Simulation summary

With PET-MAD-S 1.6 (machine-learned potential), we obtain for cubic Sr3SbBr3 (Pm-3m) a formation energy per atom of -2.1 eV atom⁻¹.

With GGA-PBEsol, we obtain for tetragonal HgAgFrS2 (I-4m2) (remark: without LO-TO splitting) a top zone-centre optical mode of 244 cm-1.

Calculations on orthorhombic WMn3B8 (Fmmm) with HISS yield a net magnetic moment μ of 0.9 μB per atom.

Calculations on cubic PbRhHfLi (F-43m) with r²SCAN yield a direction-averaged lattice contribution to the thermal conductivity at 300 K of 7.271 W m-1 K-1 and a mean κ_lat of the monoisotopic crystal at T = 300 K of 7.342 W m-1 K-1.

Calculations on huanzalaite (WMgO4) (+2% biaxial strain in the (001) plane) with PET-OMAD-S (machine-learned potential) yield a wavenumber of the lowest-lying optical phonon at the Brillouin zone centre (negative if imaginary) of 90.68 cm-1.

With r²SCAN, we obtain for Be3ZnSe4 (P-43m) (at 8 GPa) a theoretical E_g of 3.0 eV.

With LDA, we obtain for orthorhombic Ag2AsS3 (Imm2) a wavenumber of the lowest-lying optical phonon at the Brillouin zone centre (negative if imaginary) of 38.42 cm-1.

Calculations on trigonal Pt5S3Se5Te2 (P3m1) (-3% biaxial strain in the (0001) plane) with r2SCAN+D3(BJ) yield a unit-cell parameter a of 3.619 angstrom, a lattice constant c of 27.93 angstrom, a ρ of 9.022 g/cm³, a mean nearest-neighbour distance of 2.481 angstrom, a shortest center-to-vertex distance in the Pt coordination polyhedron of 2.413 angstrom and a distance from Pt to its farthest first-shell neighbor of 2.618 angstrom.